{"formula": "SnK₂Cl₂I₄", "sg": "C2/m", "xc": "r2SCAN+D3(BJ)-ATM", "electron effective mass [m_e]": 0.43}
{"formula": "Rb3TaSeTe3", "sg": "R3m", "xc": "PET-OMat-S (machine-learned potential)", "shear modulus (Hill average) [GPa]": 4.84, "Young's modulus (Hill average) [GPa]": 12.64, "elastic constant C11 [GPa]": 16.62, "elastic constant C12 [GPa]": 6.69, "elastic constant C13 [GPa]": 8.01, "elastic constant C33 [GPa]": 20.21}
{"formula": "Cs2YbCl4", "sg": "I4/mmm", "xc": "PET-OMat-S (machine-learned potential)", "lowest optical phonon at the zone centre (negative if imaginary) [cm⁻¹]": 30.59}
{"formula": "Na2SrPbCl6", "sg": "R3", "xc": "MACE-MPA-0 (machine-learned potential)", "remark": "without LO-TO splitting", "highest zone-center phonon [cm-1]": 211}
{"formula": "PbAlMn₂", "sg": "I4mm", "xc": "HSE12s", "density of states within about 0.2 eV of the Fermi level [states/eV per atom]": 0.352, "mean Fermi velocity [10⁵ m/s]": 3.967}
{"formula": "NiGeF₆", "sg": "R3̄", "xc": "GGA-PBEsol", "formation energy [eV/atom]": -2.1}
{"formula": "Cd₂YSbO₆", "sg": "R3", "xc": "AM05", "computed smallest direct gap [eV]": 1.869}
{"formula": "B₂NP", "sg": "P4̄m2", "xc": "PBEsol+D4", "remark": "doubtful", "mean electronic relative permittivity": 8.175, "long-wavelength refractive index (mean over directions)": 2.859}
{"formula": "AlMgBa", "sg": "I4/mmm", "xc": "HSEsol", "lowest optical phonon at the zone centre (negative if imaginary) [cm⁻¹]": 70.16}
{"formula": "AlCu₂Ag", "sg": "I4/mmm", "xc": "MACE-MPA-0 (machine-learned potential)", "bulk modulus [GPa]": 115}
{"formula": "ZrRhSb", "sg": "F-43m", "case": "+1% biaxial strain in the (110) plane", "xc": "PET-MAD-S 1.6 (machine-learned potential)", "volume [Å³/atom]": 21}
{"formula": "Ru₃HfB", "sg": "Pm3̄m", "xc": "mBEEF", "formation energy [eV/atom]": -0.5}
{"formula": "ordered BePbP₁.₅Sb₀.₅", "sg": "C2", "case": "cell parameters taken from Be₂Sn₂P₃Sb", "xc": "PET-OMat-S (machine-learned potential)", "lowest optical phonon at the zone centre (negative if imaginary) [cm⁻¹]": 60.77}
{"formula": "Ru₂CaGeAs", "sg": "I4mm", "case": "under biaxial strain of +1% in the (100) plane", "xc": "rVV10", "volume [Å³/atom]": 19}
{"formula": "GaCoFeHf", "sg": "F4̄3m", "xc": "HSE", "Poisson's ratio (Hill average)": 0.218, "longitudinal speed of sound in a polycrystal [km/s]": 5.792, "transverse speed of sound in a polycrystal [km/s]": 3.479, "elastic Debye temperature [K]": 484.3}
{"formula": "HfSH₂", "sg": "R3m", "xc": "PET-OMAD-S (machine-learned potential)", "remark": "without LO-TO splitting", "highest zone-center phonon [cm-1]": 1429}
{"formula": "Al₄PtRh₃", "sg": "Pmmm", "case": "under an applied pressure of 3 GPa", "xc": "MACE-MPA-0 (machine-learned potential)", "volume [Å³/atom]": 14}
{"formula": "Y₂SrF₈", "sg": "C2/m", "case": "-1.5% uniaxial deformation along [001], cell otherwise fixed", "xc": "GGA-PBEsol", "remark": "without LO-TO splitting", "highest zone-center phonon [cm-1]": 455}
{"formula": "NbReB₂", "sg": "Amm2", "xc": "LDA", "density of states within about 0.2 eV of the Fermi level [states/eV per atom]": 0.449, "mean Fermi velocity [10⁵ m/s]": 5.647}
{"formula": "Ba3Ca2Bi2O2", "sg": "P-4m2", "xc": "vdW-DF3-opt2", "volume [Å³/atom]": 30}
{"formula": "ZnNa₂KH₅", "sg": "Immm", "case": "(001)-plane biaxial strain: -1.5%, cell clamped out of plane", "xc": "GGA-PBEsol", "static dielectric constant": 14}
{"formula": "InTl₂Au₃O₆", "sg": "C2/m", "xc": "GGA-PBEsol", "lowest optical phonon at the zone centre (negative if imaginary) [cm⁻¹]": 29.38}
{"formula": "Cu₃K₃P₂", "sg": "R3̄m", "xc": "HSE", "computed smallest direct gap [eV]": 2.086}
{"formula": "K2NaNbSe4", "sg": "I-42m", "xc": "PBEsol+DMFT", "computed band gap [eV]": 1.8}